Relaxed structures from a DFT study of Ir(MeCp)(cod) adsorbed on Ir(111) precovered with 3.7 NH per nm²

They can include metastable forms and reference structures, such as a clean host or a free molecule. Learned potentials proposed many of the starting structures, and made any amorphous part.

A slab (C14H25Ir151N6), relaxed in rev-vdW-DF2 with the first 100 atoms held:
196
Lattice="13.643 0 0 -6.8215 11.8152 0 0 0 32.5" pbc="T T F"
Ir 1.364 0.788 6
Ir 4.093 0.788 6
Ir 6.821 0.788 6
Ir 9.55 0.788 6
Ir 12.279 0.788 6
Ir 0 3.151 6
Ir 2.729 3.151 6
Ir 5.457 3.151 6
Ir 8.186 3.151 6
Ir 10.914 3.151 6
Ir -1.364 5.514 6
Ir 1.364 5.514 6
Ir 4.093 5.514 6
Ir 6.822 5.514 6
Ir 9.55 5.514 6
Ir -2.729 7.877 6
Ir 0 7.877 6
Ir 2.729 7.877 6
Ir 5.457 7.877 6
Ir 8.186 7.877 6
Ir -4.093 10.24 6
Ir -1.364 10.24 6
Ir 1.364 10.24 6
Ir 4.093 10.24 6
Ir 6.822 10.24 6
Ir 0 0 8.228
Ir 2.729 0 8.228
Ir 5.457 0 8.228
Ir 8.186 0 8.228
Ir 10.914 0 8.228
Ir -1.364 2.363 8.228
Ir 1.364 2.363 8.228
Ir 4.093 2.363 8.228
Ir 6.822 2.363 8.228
Ir 9.55 2.363 8.228
Ir -2.729 4.726 8.228
Ir 0 4.726 8.228
Ir 2.729 4.726 8.228
Ir 5.457 4.726 8.228
Ir 8.186 4.726 8.228
Ir -4.093 7.089 8.228
Ir -1.364 7.089 8.228
Ir 1.364 7.089 8.228
Ir 4.093 7.089 8.228
Ir 6.821 7.089 8.228
Ir -5.457 9.452 8.228
Ir -2.729 9.452 8.228
Ir 0 9.452 8.228
Ir 2.729 9.452 8.228
Ir 5.457 9.452 8.228
Ir 0 1.575 10.456
Ir 2.729 1.575 10.456
Ir 5.457 1.575 10.456
Ir 8.186 1.575 10.456
Ir 10.914 1.575 10.456
Ir -1.364 3.938 10.456
Ir 1.364 3.938 10.456
Ir 4.093 3.938 10.456
Ir 6.822 3.938 10.456
Ir 9.55 3.938 10.456
Ir -2.729 6.301 10.456
Ir 0 6.301 10.456
Ir 2.729 6.301 10.456
Ir 5.457 6.301 10.456
Ir 8.186 6.301 10.456
Ir -4.093 8.665 10.456
Ir -1.364 8.665 10.456
Ir 1.364 8.665 10.456
Ir 4.093 8.665 10.456
Ir 6.821 8.665 10.456
Ir -5.457 11.027 10.456
Ir -2.729 11.027 10.456
Ir 0 11.027 10.456
Ir 2.729 11.027 10.456
Ir 5.457 11.027 10.456
Ir 1.364 0.788 12.684
Ir 4.093 0.788 12.684
Ir 6.821 0.788 12.684
Ir 9.55 0.788 12.684
Ir 12.279 0.788 12.684
Ir 0 3.151 12.684
Ir 2.729 3.151 12.684
Ir 5.457 3.151 12.684
Ir 8.186 3.151 12.684
Ir 10.914 3.151 12.684
Ir -1.364 5.514 12.684
Ir 1.364 5.514 12.684
Ir 4.093 5.514 12.684
Ir 6.822 5.514 12.684
Ir 9.55 5.514 12.684
Ir -2.729 7.877 12.684
Ir 0 7.877 12.684
Ir 2.729 7.877 12.684
Ir 5.457 7.877 12.684
Ir 8.186 7.877 12.684
Ir -4.093 10.24 12.684
Ir -1.364 10.24 12.684
Ir 1.364 10.24 12.684
Ir 4.093 10.24 12.684
Ir 6.822 10.24 12.684
Ir 2.731 0.001 14.906
Ir 5.457 0.002 14.862
Ir 8.187 0.003 14.912
Ir 10.911 0.003 14.871
Ir 13.638 0.001 14.899
Ir 12.28 2.349 14.915
Ir 1.366 2.362 14.882
Ir 4.096 2.356 14.929
Ir 6.808 2.361 14.916
Ir 9.555 2.367 14.91
Ir 0.004 4.732 14.906
Ir 2.738 4.728 14.914
Ir 5.46 4.727 14.861
Ir 8.183 4.726 14.905
Ir 10.911 4.723 14.887
Ir -1.364 7.08 14.899
Ir 1.364 7.089 14.868
Ir 4.092 7.082 14.906
Ir 6.827 7.079 14.911
Ir 9.549 7.088 14.89
Ir -5.456 9.456 14.899
Ir -2.723 9.46 14.901
Ir 0.003 9.453 14.907
Ir 2.729 9.453 14.906
Ir 5.453 9.456 14.893
Ir 5.446 1.561 17.13
Ir 8.191 1.629 17.068
Ir 10.924 1.631 17.145
Ir -1.321 3.91 17.081
Ir 1.365 3.956 17.072
Ir 2.731 6.302 17.15
Ir 5.457 6.35 17.148
Ir -1.405 8.632 17.052
Ir 4.132 8.646 17.063
Ir -4.099 8.719 17.081
Ir 6.824 8.673 17.068
Ir -0.012 1.605 17.17
Ir 2.725 1.608 17.166
Ir 4.043 3.919 17.154
Ir 6.828 3.905 17.167
Ir 9.544 3.917 17.177
Ir -2.691 6.312 17.164
Ir -0.06 6.274 17.157
Ir 8.191 6.34 17.152
Ir 1.361 8.719 17.174
Ir -5.466 11.002 17.169
Ir -2.728 10.993 17.155
Ir 0.049 11.001 17.188
Ir 2.677 11.002 17.178
Ir 5.467 10.992 17.161
N 10.903 0.014 18.357
N 1.355 0.793 18.405
N 5.445 4.738 18.364
N 9.561 5.534 18.398
N 1.332 7.096 18.366
N -1.356 11.798 18.389
H -4.142 8.241 19.343
H 10.904 0.028 19.382
H 1.355 0.777 19.429
H 5.444 4.752 19.39
H 9.567 5.562 19.424
H 1.326 7.09 19.391
H -1.37 11.809 19.414
H 7.017 6.95 19.76
H -1.589 8.879 19.86
H 6.017 9.574 20.017
H -2.121 7.222 20.116
H -5.134 10.236 20.195
C -3.706 8.63 20.292
C -2.254 8.25 20.493
H 4.561 8.869 20.726
C 7.035 7.058 20.846
C -4.308 9.835 20.799
C 5.578 9.224 20.966
H -2.444 10.841 21.239
H 2.965 0.072 21.328
H 8.142 5.215 21.547
C 6.392 8.126 21.57
C -3.497 10.873 21.57
H 5.494 10.078 21.654
C 7.651 6.157 21.779
Ir 8.687 8.148 21.921
C -1.855 8.31 21.977
H -1.091 7.544 22.185
H -1.386 9.277 22.222
C 6.661 7.914 22.95
C -3.063 8.077 22.884
C 7.464 6.723 23.087
C -3.595 10.63 23.086
C -3.852 9.166 23.407
H -2.985 7.189 23.523
H -4.444 11.208 23.486
H -2.694 10.998 23.614
H 6.33 8.557 23.762
H 7.796 6.286 24.027
H -4.29 9.011 24.402

A slab (C14H25Ir151N6), relaxed in rev-vdW-DF2 with the first 100 atoms held:
196
Lattice="13.643 0 0 -6.8215 11.8152 0 0 0 32.5" pbc="T T F"
Ir 1.364 0.788 6
Ir 4.093 0.788 6
Ir 6.821 0.788 6
Ir 9.55 0.788 6
Ir 12.279 0.788 6
Ir 0 3.151 6
Ir 2.729 3.151 6
Ir 5.457 3.151 6
Ir 8.186 3.151 6
Ir 10.914 3.151 6
Ir -1.364 5.514 6
Ir 1.364 5.514 6
Ir 4.093 5.514 6
Ir 6.822 5.514 6
Ir 9.55 5.514 6
Ir -2.729 7.877 6
Ir 0 7.877 6
Ir 2.729 7.877 6
Ir 5.457 7.877 6
Ir 8.186 7.877 6
Ir -4.093 10.24 6
Ir -1.364 10.24 6
Ir 1.364 10.24 6
Ir 4.093 10.24 6
Ir 6.822 10.24 6
Ir 0 0 8.228
Ir 2.729 0 8.228
Ir 5.457 0 8.228
Ir 8.186 0 8.228
Ir 10.914 0 8.228
Ir -1.364 2.363 8.228
Ir 1.364 2.363 8.228
Ir 4.093 2.363 8.228
Ir 6.822 2.363 8.228
Ir 9.55 2.363 8.228
Ir -2.729 4.726 8.228
Ir 0 4.726 8.228
Ir 2.729 4.726 8.228
Ir 5.457 4.726 8.228
Ir 8.186 4.726 8.228
Ir -4.093 7.089 8.228
Ir -1.364 7.089 8.228
Ir 1.364 7.089 8.228
Ir 4.093 7.089 8.228
Ir 6.821 7.089 8.228
Ir -5.457 9.452 8.228
Ir -2.729 9.452 8.228
Ir 0 9.452 8.228
Ir 2.729 9.452 8.228
Ir 5.457 9.452 8.228
Ir 0 1.575 10.456
Ir 2.729 1.575 10.456
Ir 5.457 1.575 10.456
Ir 8.186 1.575 10.456
Ir 10.914 1.575 10.456
Ir -1.364 3.938 10.456
Ir 1.364 3.938 10.456
Ir 4.093 3.938 10.456
Ir 6.822 3.938 10.456
Ir 9.55 3.938 10.456
Ir -2.729 6.301 10.456
Ir 0 6.301 10.456
Ir 2.729 6.301 10.456
Ir 5.457 6.301 10.456
Ir 8.186 6.301 10.456
Ir -4.093 8.665 10.456
Ir -1.364 8.665 10.456
Ir 1.364 8.665 10.456
Ir 4.093 8.665 10.456
Ir 6.821 8.665 10.456
Ir -5.457 11.027 10.456
Ir -2.729 11.027 10.456
Ir 0 11.027 10.456
Ir 2.729 11.027 10.456
Ir 5.457 11.027 10.456
Ir 1.364 0.788 12.684
Ir 4.093 0.788 12.684
Ir 6.821 0.788 12.684
Ir 9.55 0.788 12.684
Ir 12.279 0.788 12.684
Ir 0 3.151 12.684
Ir 2.729 3.151 12.684
Ir 5.457 3.151 12.684
Ir 8.186 3.151 12.684
Ir 10.914 3.151 12.684
Ir -1.364 5.514 12.684
Ir 1.364 5.514 12.684
Ir 4.093 5.514 12.684
Ir 6.822 5.514 12.684
Ir 9.55 5.514 12.684
Ir -2.729 7.877 12.684
Ir 0 7.877 12.684
Ir 2.729 7.877 12.684
Ir 5.457 7.877 12.684
Ir 8.186 7.877 12.684
Ir -4.093 10.24 12.684
Ir -1.364 10.24 12.684
Ir 1.364 10.24 12.684
Ir 4.093 10.24 12.684
Ir 6.822 10.24 12.684
Ir 2.731 0.001 14.906
Ir 5.456 0.002 14.863
Ir 8.186 0.003 14.91
Ir 10.911 0.002 14.871
Ir 13.639 0 14.902
Ir 12.279 2.349 14.915
Ir 1.366 2.361 14.882
Ir 4.095 2.355 14.928
Ir 6.808 2.361 14.915
Ir 9.556 2.366 14.909
Ir 0.003 4.731 14.905
Ir 2.737 4.726 14.912
Ir 5.46 4.727 14.86
Ir 8.183 4.728 14.907
Ir 10.911 4.725 14.89
Ir -1.365 7.08 14.899
Ir 1.364 7.089 14.866
Ir 4.092 7.083 14.908
Ir 6.828 7.08 14.911
Ir 9.548 7.089 14.894
Ir -5.459 9.456 14.895
Ir -2.724 9.46 14.897
Ir 0 9.453 14.908
Ir 2.729 9.452 14.906
Ir 5.455 9.456 14.897
Ir 5.446 1.562 17.127
Ir 8.191 1.629 17.066
Ir 10.923 1.63 17.147
Ir -1.321 3.911 17.082
Ir 1.364 3.956 17.074
Ir 2.729 6.298 17.145
Ir 5.461 6.349 17.145
Ir -1.412 8.632 17.054
Ir 4.13 8.648 17.068
Ir -4.101 8.725 17.076
Ir 6.827 8.67 17.072
Ir -0.013 1.605 17.17
Ir 2.725 1.609 17.166
Ir 4.041 3.919 17.152
Ir 6.829 3.904 17.166
Ir 9.545 3.916 17.171
Ir -2.695 6.321 17.172
Ir -0.057 6.275 17.15
Ir 8.192 6.348 17.167
Ir 1.356 8.718 17.172
Ir -5.465 10.999 17.17
Ir -2.73 10.989 17.162
Ir 0.049 11.002 17.182
Ir 2.675 11.002 17.173
Ir 5.468 10.991 17.163
N 10.9 0.009 18.357
N 1.354 0.79 18.403
N 5.444 4.736 18.359
N 9.563 5.525 18.397
N 1.334 7.095 18.358
N -1.352 11.802 18.386
H 10.898 0.015 19.382
H 1.35 0.768 19.426
H 5.435 4.754 19.384
H 9.572 5.519 19.422
H 1.3 7.1 19.407
H -1.353 11.813 19.411
H 3.795 8.658 19.554
H 3.612 6.387 19.802
H -0.929 6.464 19.791
H -1.118 9.267 19.83
H 1.646 9.327 20.172
C 3.603 8.386 20.616
H -2.662 9.186 20.695
C 3.788 6.869 20.78
C -1.568 9.178 20.832
C -0.856 6.66 20.861
C 2.193 8.837 20.991
H 4.834 6.627 21.058
H 4.351 8.95 21.199
H -1.292 10.066 21.424
C -1.12 7.921 21.507
H 2.626 5.203 21.635
H -0.271 4.664 21.708
C 2.813 6.276 21.779
C -0.536 5.706 21.877
Ir 0.993 7.367 21.976
C 1.856 9.267 22.324
H 1.08 10.041 22.397
C -1.043 7.696 22.934
C 2.69 6.786 23.12
H 4.518 7.943 23.091
C -0.68 6.342 23.158
H 3.558 10.117 23.376
C 2.836 9.283 23.483
C 3.559 7.935 23.632
H -1.209 8.449 23.701
H 2.391 6.065 23.889
H -0.508 5.877 24.125
H 2.263 9.489 24.401
H 3.81 7.76 24.689

A slab (C14H25Ir151N6), relaxed in rev-vdW-DF2 with the first 100 atoms held:
196
Lattice="13.643 0 0 -6.8215 11.8152 0 0 0 32.5" pbc="T T F"
Ir 1.364 0.788 6
Ir 4.093 0.788 6
Ir 6.821 0.788 6
Ir 9.55 0.788 6
Ir 12.279 0.788 6
Ir 0 3.151 6
Ir 2.729 3.151 6
Ir 5.457 3.151 6
Ir 8.186 3.151 6
Ir 10.914 3.151 6
Ir -1.364 5.514 6
Ir 1.364 5.514 6
Ir 4.093 5.514 6
Ir 6.822 5.514 6
Ir 9.55 5.514 6
Ir -2.729 7.877 6
Ir 0 7.877 6
Ir 2.729 7.877 6
Ir 5.457 7.877 6
Ir 8.186 7.877 6
Ir -4.093 10.24 6
Ir -1.364 10.24 6
Ir 1.364 10.24 6
Ir 4.093 10.24 6
Ir 6.822 10.24 6
Ir 0 0 8.228
Ir 2.729 0 8.228
Ir 5.457 0 8.228
Ir 8.186 0 8.228
Ir 10.914 0 8.228
Ir -1.364 2.363 8.228
Ir 1.364 2.363 8.228
Ir 4.093 2.363 8.228
Ir 6.822 2.363 8.228
Ir 9.55 2.363 8.228
Ir -2.729 4.726 8.228
Ir 0 4.726 8.228
Ir 2.729 4.726 8.228
Ir 5.457 4.726 8.228
Ir 8.186 4.726 8.228
Ir -4.093 7.089 8.228
Ir -1.364 7.089 8.228
Ir 1.364 7.089 8.228
Ir 4.093 7.089 8.228
Ir 6.821 7.089 8.228
Ir -5.457 9.452 8.228
Ir -2.729 9.452 8.228
Ir 0 9.452 8.228
Ir 2.729 9.452 8.228
Ir 5.457 9.452 8.228
Ir 0 1.575 10.456
Ir 2.729 1.575 10.456
Ir 5.457 1.575 10.456
Ir 8.186 1.575 10.456
Ir 10.914 1.575 10.456
Ir -1.364 3.938 10.456
Ir 1.364 3.938 10.456
Ir 4.093 3.938 10.456
Ir 6.822 3.938 10.456
Ir 9.55 3.938 10.456
Ir -2.729 6.301 10.456
Ir 0 6.301 10.456
Ir 2.729 6.301 10.456
Ir 5.457 6.301 10.456
Ir 8.186 6.301 10.456
Ir -4.093 8.665 10.456
Ir -1.364 8.665 10.456
Ir 1.364 8.665 10.456
Ir 4.093 8.665 10.456
Ir 6.821 8.665 10.456
Ir -5.457 11.027 10.456
Ir -2.729 11.027 10.456
Ir 0 11.027 10.456
Ir 2.729 11.027 10.456
Ir 5.457 11.027 10.456
Ir 1.364 0.788 12.684
Ir 4.093 0.788 12.684
Ir 6.821 0.788 12.684
Ir 9.55 0.788 12.684
Ir 12.279 0.788 12.684
Ir 0 3.151 12.684
Ir 2.729 3.151 12.684
Ir 5.457 3.151 12.684
Ir 8.186 3.151 12.684
Ir 10.914 3.151 12.684
Ir -1.364 5.514 12.684
Ir 1.364 5.514 12.684
Ir 4.093 5.514 12.684
Ir 6.822 5.514 12.684
Ir 9.55 5.514 12.684
Ir -2.729 7.877 12.684
Ir 0 7.877 12.684
Ir 2.729 7.877 12.684
Ir 5.457 7.877 12.684
Ir 8.186 7.877 12.684
Ir -4.093 10.24 12.684
Ir -1.364 10.24 12.684
Ir 1.364 10.24 12.684
Ir 4.093 10.24 12.684
Ir 6.822 10.24 12.684
Ir 2.731 0.001 14.903
Ir 5.456 0.001 14.86
Ir 8.188 0.004 14.91
Ir 10.912 0.003 14.871
Ir 13.639 0 14.902
Ir 12.281 2.35 14.916
Ir 1.365 2.363 14.881
Ir 4.093 2.355 14.926
Ir 6.81 2.362 14.912
Ir 9.556 2.366 14.908
Ir 0.003 4.732 14.907
Ir 2.736 4.728 14.913
Ir 5.459 4.728 14.86
Ir 8.184 4.728 14.906
Ir 10.911 4.725 14.891
Ir -1.364 7.079 14.9
Ir 1.364 7.088 14.868
Ir 4.092 7.081 14.908
Ir 6.827 7.079 14.913
Ir 9.548 7.088 14.895
Ir -5.459 9.456 14.896
Ir -2.723 9.459 14.898
Ir 0 9.452 14.909
Ir 2.73 9.452 14.906
Ir 5.454 9.455 14.896
Ir 5.448 1.562 17.119
Ir 8.192 1.628 17.067
Ir 10.924 1.632 17.145
Ir -1.32 3.911 17.082
Ir 4.044 3.918 17.148
Ir 1.365 3.956 17.073
Ir 2.73 6.301 17.15
Ir -1.413 8.63 17.058
Ir 4.132 8.646 17.066
Ir -4.101 8.726 17.076
Ir 6.826 8.671 17.072
Ir -0.012 1.605 17.171
Ir 2.723 1.607 17.163
Ir 6.827 3.904 17.163
Ir 9.544 3.915 17.171
Ir -2.693 6.319 17.177
Ir -0.061 6.274 17.161
Ir 8.191 6.347 17.165
Ir 5.459 6.35 17.155
Ir 1.362 8.717 17.168
Ir -5.463 10.999 17.17
Ir -2.731 10.991 17.162
Ir 0.054 11.001 17.176
Ir 2.677 11 17.177
Ir 5.468 10.99 17.161
N 10.903 0.013 18.355
N 1.355 0.789 18.406
N 5.443 4.732 18.362
N 9.559 5.524 18.396
N 1.334 7.098 18.366
N -1.344 11.801 18.369
H 5.464 0.012 19.42
H 10.907 0.022 19.38
H 1.347 0.758 19.43
H 5.433 4.721 19.388
H 9.563 5.522 19.42
H 1.329 7.103 19.391
H -1.778 8.879 19.679
H 3.733 2.16 19.931
H 0.283 9.886 19.931
H 6.432 2.274 19.967
H -3.192 10.67 20.112
C -1.625 9.23 20.72
C 4.355 2.179 20.826
C 5.782 2.238 20.841
C -0.15 9.62 20.91
C -2.568 10.405 20.977
H 0.447 8.761 21.282
H -1.905 8.378 21.361
H 0.95 11.361 21.689
C 0.012 10.809 21.836
Ir 5.174 0.313 21.88
C 3.896 2.192 22.188
C 6.194 2.233 22.223
C -3.142 10.67 22.269
H -4.144 11.119 22.266
H 2.855 2.157 22.505
H 7.221 2.292 22.58
C 5.019 2.253 23.065
C -0.563 10.842 23.16
H -0.993 8.725 23.274
H -3.376 8.869 23.461
C -2.855 9.845 23.511
C -1.346 9.662 23.733
H -0.023 11.435 23.908
H -3.285 10.38 24.373
C 4.994 2.38 24.555
H -1.134 9.569 24.809
H 5.04 3.438 24.859
H 4.075 1.949 24.974
H 5.852 1.867 25.013

A slab (C14H25Ir151N6), relaxed in rev-vdW-DF2 with the first 100 atoms held:
196
Lattice="13.643 0 0 -6.8215 11.8152 0 0 0 32.5" pbc="T T F"
Ir 1.364 0.788 6
Ir 4.093 0.788 6
Ir 6.821 0.788 6
Ir 9.55 0.788 6
Ir 12.279 0.788 6
Ir 0 3.151 6
Ir 2.729 3.151 6
Ir 5.457 3.151 6
Ir 8.186 3.151 6
Ir 10.914 3.151 6
Ir -1.364 5.514 6
Ir 1.364 5.514 6
Ir 4.093 5.514 6
Ir 6.822 5.514 6
Ir 9.55 5.514 6
Ir -2.729 7.877 6
Ir 0 7.877 6
Ir 2.729 7.877 6
Ir 5.457 7.877 6
Ir 8.186 7.877 6
Ir -4.093 10.24 6
Ir -1.364 10.24 6
Ir 1.364 10.24 6
Ir 4.093 10.24 6
Ir 6.822 10.24 6
Ir 0 0 8.228
Ir 2.729 0 8.228
Ir 5.457 0 8.228
Ir 8.186 0 8.228
Ir 10.914 0 8.228
Ir -1.364 2.363 8.228
Ir 1.364 2.363 8.228
Ir 4.093 2.363 8.228
Ir 6.822 2.363 8.228
Ir 9.55 2.363 8.228
Ir -2.729 4.726 8.228
Ir 0 4.726 8.228
Ir 2.729 4.726 8.228
Ir 5.457 4.726 8.228
Ir 8.186 4.726 8.228
Ir -4.093 7.089 8.228
Ir -1.364 7.089 8.228
Ir 1.364 7.089 8.228
Ir 4.093 7.089 8.228
Ir 6.821 7.089 8.228
Ir -5.457 9.452 8.228
Ir -2.729 9.452 8.228
Ir 0 9.452 8.228
Ir 2.729 9.452 8.228
Ir 5.457 9.452 8.228
Ir 0 1.575 10.456
Ir 2.729 1.575 10.456
Ir 5.457 1.575 10.456
Ir 8.186 1.575 10.456
Ir 10.914 1.575 10.456
Ir -1.364 3.938 10.456
Ir 1.364 3.938 10.456
Ir 4.093 3.938 10.456
Ir 6.822 3.938 10.456
Ir 9.55 3.938 10.456
Ir -2.729 6.301 10.456
Ir 0 6.301 10.456
Ir 2.729 6.301 10.456
Ir 5.457 6.301 10.456
Ir 8.186 6.301 10.456
Ir -4.093 8.665 10.456
Ir -1.364 8.665 10.456
Ir 1.364 8.665 10.456
Ir 4.093 8.665 10.456
Ir 6.821 8.665 10.456
Ir -5.457 11.027 10.456
Ir -2.729 11.027 10.456
Ir 0 11.027 10.456
Ir 2.729 11.027 10.456
Ir 5.457 11.027 10.456
Ir 1.364 0.788 12.684
Ir 4.093 0.788 12.684
Ir 6.821 0.788 12.684
Ir 9.55 0.788 12.684
Ir 12.279 0.788 12.684
Ir 0 3.151 12.684
Ir 2.729 3.151 12.684
Ir 5.457 3.151 12.684
Ir 8.186 3.151 12.684
Ir 10.914 3.151 12.684
Ir -1.364 5.514 12.684
Ir 1.364 5.514 12.684
Ir 4.093 5.514 12.684
Ir 6.822 5.514 12.684
Ir 9.55 5.514 12.684
Ir -2.729 7.877 12.684
Ir 0 7.877 12.684
Ir 2.729 7.877 12.684
Ir 5.457 7.877 12.684
Ir 8.186 7.877 12.684
Ir -4.093 10.24 12.684
Ir -1.364 10.24 12.684
Ir 1.364 10.24 12.684
Ir 4.093 10.24 12.684
Ir 6.822 10.24 12.684
Ir 2.733 0.001 14.904
Ir 5.456 0.002 14.863
Ir 8.185 0.004 14.91
Ir 10.91 0.004 14.868
Ir 13.64 0.001 14.899
Ir 1.366 2.362 14.881
Ir 4.095 2.355 14.928
Ir 6.807 2.362 14.915
Ir 9.556 2.366 14.908
Ir 12.28 2.351 14.915
Ir 0.003 4.733 14.907
Ir 2.737 4.726 14.912
Ir 5.46 4.727 14.86
Ir 8.183 4.728 14.907
Ir 10.911 4.726 14.891
Ir -1.365 7.08 14.9
Ir 1.364 7.089 14.868
Ir 4.094 7.083 14.91
Ir 6.828 7.079 14.91
Ir 9.548 7.088 14.896
Ir -5.458 9.456 14.895
Ir -2.723 9.46 14.899
Ir -0.001 9.453 14.909
Ir 2.73 9.452 14.906
Ir 5.454 9.454 14.897
Ir 5.446 1.562 17.128
Ir 8.191 1.629 17.067
Ir 10.924 1.635 17.148
Ir -1.321 3.911 17.082
Ir 1.365 3.956 17.072
Ir 2.728 6.299 17.139
Ir 5.463 6.348 17.149
Ir -1.412 8.632 17.057
Ir 4.13 8.648 17.074
Ir -4.101 8.726 17.076
Ir 6.829 8.669 17.07
Ir 5.467 10.995 17.145
Ir -0.012 1.605 17.169
Ir 2.724 1.609 17.167
Ir 4.042 3.919 17.152
Ir 6.828 3.904 17.166
Ir 9.543 3.916 17.17
Ir -2.693 6.322 17.179
Ir -0.064 6.274 17.16
Ir 8.19 6.349 17.167
Ir 1.358 8.723 17.169
Ir -5.462 11.002 17.163
Ir -2.731 10.988 17.166
Ir 0.05 11.001 17.183
Ir 2.674 11.003 17.173
N 10.905 0.01 18.348
N 1.355 0.791 18.403
N 5.444 4.733 18.364
N 9.559 5.525 18.397
N 1.334 7.101 18.355
N -1.351 11.8 18.387
H 1.341 0.763 19.428
H 5.441 4.735 19.389
H 9.565 5.519 19.421
H 1.346 7.101 19.38
H -1.351 11.807 19.411
H 4.089 11.814 19.374
H 4.279 8.703 19.506
H 6.49 10.774 19.695
H 3.786 6.454 19.879
H 7.931 8.469 20.185
C 3.872 8.507 20.523
H 2.872 10.424 20.463
C 3.632 7.028 20.809
C 6.472 10.788 20.786
H 2.58 6.858 21.1
H -4.442 9.273 21.128
C 3.063 9.549 21.1
C 8.183 8.851 21.186
H 11.923 0.708 21.257
H 5.525 6.21 21.456
H 1.058 8.849 21.577
C 7.195 9.885 21.629
C 5.728 11.705 21.611
C 4.572 6.533 21.913
H 8.21 8.003 21.887
Ir 4.999 9.544 21.987
C 1.944 9.278 22.09
H 4.158 5.647 22.435
H 1.617 10.25 22.494
C 4.899 7.646 22.89
C 6.835 10.228 22.988
C 5.964 11.377 22.972
H 2.156 7.327 23.066
C 2.411 8.383 23.252
H 5.796 7.445 23.493
C 3.916 8.521 23.492
H 12.373 0.069 23.839
H 7.224 9.744 23.882
H 1.873 8.661 24.171
H 4.176 8.905 24.486
